Computed values

Ga3Se2S, isolated sheet
functional: LDA
valence band maximum below the vacuum level: 6.0 eV

monoclinic gallia, (100) surface plane, t_film = 6.1 Å
functional: revPBE+D3(BJ)
valence band maximum below the vacuum level: 7.0 eV

trigonal CdSiNSb (space group P3m1), (11-20) surface plane, t_film = 9.8 Å
functional: GGA-PBEsol
valence band maximum below the vacuum level: 4.8 eV

zinc-blende SiGe (space group F-43m), (110) surface, 13.9 Å film, hydrogen-capped
functional: r²SCANh
valence band maximum below the vacuum level: 4.9 eV